First-principles data

1. Mn₆NbV₅ (Cmmm): DFT (r2SCAN) formation enthalpy -0.16 eV/atom